First-principles data

According to GLLB-SC, AlIn3As4 (space group P-43m) has a calculated bandgap of 0.80 eV.
At the GGA-PBE level, FeCoB (space group Ima2) (+1.5% biaxial strain in the (001) plane) shows a calculated bandgap of 0.00 eV.